Computed values

GGA-PBEsol run on Ru(0001) (clean), band of the antisymmetric N-C stretch of CH3 bonded to N (mixed with the rock of CH3 bonded to N; one mode per cell) at the reacting site before the step SiMe3* → SiMe2* + Me* (earlier: SiMe3(NMe2) dissociates at its bond to NMe2), supercell cross-section 1.0 nm² (remark: such values missed their lab check in r2SCAN+rVV10) finished: harmonic wavenumber = 1132 cm-1
GGA-PBEsol run on α-quartz SiO₂(0001) surface with 9.7 geminal silanols/nm², band of the torsion of OH bonded to Si (one mode per cell) at the reacting site after the step O-H* + SiMe3(NMe2) → O-SiMe3* + HNMe2, supercell cross-section 1.4 nm² (remark: such values missed their lab check in r2SCAN+rVV10; the product may have lower forms; less sure, as it couples to atoms that were held) finished: harmonic wavenumber = 812 cm-1
GGA-PBEsol run on Mo(110) (clean), band of the rock of CH3 bonded to Mo and Si (the 2nd highest in wavenumber of 3 such; 2 modes per cell) at the reacting site after the step SiHMe3 → SiMe3* + H*, supercell cross-section 1.1 nm² (remark: such values missed their lab check in r2SCAN+rVV10; the product may have lower forms) finished: harmonic wavenumber (intensity-weighted mean) = 726 cm-1
rev-vdW-DF2 run on hydroxylated monoclinic HfO2(-111), with 2.3 terminal OH and 2.3 bridging OH per nm², band of the Hf-O stretch of OH bonded to two Hf (mixed with the bend of OH bonded to two Hf; antisymmetric Hf-O stretch of O bonded to four Hf; the higher in wavenumber of 2 such; one mode per cell) at the reacting site after the step O-HfCl3* + H2O → O-HfCl2(OH)* + HCl (earlier: HfCl4 binds at O-H and loses Cl as HCl), 1.3 nm² cell (remark: such values missed their lab check in r2SCAN+rVV10; the product may have lower forms) finished: harmonic wavenumber = 593 cm-1
PBEsol at r2SCAN's lattice run on alpha-aluminum(III) oxide, (Si_Al + Ge_Al) complex, charge -2, C3 symmetry, local vibrational mode: the highest of 2, 2-fold degenerate (remark: its lab check passed, but had no case like this) finished: harmonic wavenumber = 960 cm-1
PBEsol at r2SCAN's lattice run on C-type yttrium sesquioxide, (V_O + Si_Y) complex, charge +3, C1 symmetry, local vibrational mode: the highest of 4 (remark: its lab check passed, but had no case like this) finished: harmonic wavenumber = 789 cm-1
r2SCAN+rVV10 run on amorphous InGaZnO₄ with a surface OH density of 6.9 nm⁻², band of the antisymmetric C-H stretch of CH3 bonded to C (6 modes per cell) at the reacting site before the step O-H* + O-SiH2(NHtBu)* → (O)2SiH2* + tBuNH2 (earlier: SiH2(NHtBu)2 binds at O-H and loses NHtBu as tBuNH2), supercell cross-section 1.2 nm² (remark: such values missed their lab check in r2SCAN+rVV10; one small patch, and a learned potential made the glass) finished: harmonic wavenumber (intensity-weighted mean) = 3086 cm-1, anharmonic wavenumber (Morse estimate) = 2956 cm-1, harmonic wavenumber with D in place of H = 2285 cm-1
r2SCAN+rVV10 run on β-Si₃N₄(0001) functionalized with NH₂ at 6.0/nm² and NH at 6.0/nm², band of the antisymmetric N-H stretch of weakly hydrogen-bonded NH2 bonded to Si (the higher in wavenumber of 2 such; one mode per cell) at the reacting site after the step N-H* + HfI4 → N-HfI3* + HI, supercell cross-section 1.5 nm² (remark: such values missed their lab check in r2SCAN+rVV10; the product may have lower forms) finished: harmonic wavenumber = 3619 cm-1, harmonic wavenumber with D in place of H = 2660 cm-1
GGA-PBEsol run on Ir(111) (clean), band of the symmetric Ir-O stretch of O bonded to three Ir (one mode per cell) at the reacting site after the step OH* → O* + H* (earlier: OH is adsorbed alone), supercell cross-section 1.0 nm² (remark: such values missed their lab check in r2SCAN+rVV10; the product may have lower forms) finished: harmonic wavenumber = 532 cm-1
GGA-PBEsol run on clean AlN(101̄0), band of the C-H stretch of CH3 bonded to N (the highest in wavenumber of 6 such; one mode per cell) at the reacting site after the step Hf(NMe2)4 → Hf(NMe2)3* + NMe2*, supercell cross-section 0.9 nm² (remark: the product may have lower forms) finished: harmonic wavenumber = 3112 cm-1